rev-vdW-DF2//r2SCAN+rVV10 predicts that the reaction O-H* + MoO2Cl2 → O-MoO2Cl* + HCl at a full inhibitor layer of acetic acid (bound by AcOH + OH* → C2H3O2* + H2O; 3.4 per nm²), less one molecule per cell, on amorphous SiO2 with 4.1 OH per nm² (1.45 nm² cell) (remark: not checked against measurements; an unconfirmed saddle; one patch of a glass that a learned potential made; the slab has a lower form) has a transition-state energy (relative to the separated reactants) of 0.10 eV and an activation barrier (from the adsorbed state) of 0.73 eV.